Calculated properties

Q: What does PBEsol give for perovskite AlTi3C (under uniaxial strain of +2.25% in the [110] direction)?
A: The atomic volume is 14.4 A^3/atom.

Task: estimate the SevenNet-0 (machine-learned potential) result for Rb2Cs2HFBr2 (space group P2/m).
Answer: atomic volume 38.0 A^3/atom

Task: estimate the r²SCAN result for Zn2Ta3Zr (space group Fmm2).
Answer: atomic volume 17.2 A^3/atom

Q: What does PBEsol give for MgB2C2 (space group I4/mcm)?
A: The atomic volume is 9.0 A^3/atom.

Q: What does PET-OMat-S (machine-learned potential) give for ordered Cd0.25Hg0.5Zn0.25S (space group R3m)?
A: The atomic volume is 25.0 A^3/atom.

Q: What does optB88-vdW give for NiTaB (space group Cmcm)?
A: The atomic volume is 11.2 A^3/atom.

Task: estimate the PBEsol result for Ta2WTi (space group F-43m).
Answer: atomic volume 16.7 A^3/atom

Q: What does PBEsol give for Pt5Ge (space group C2/m)?
A: The atomic volume is 15.1 A^3/atom.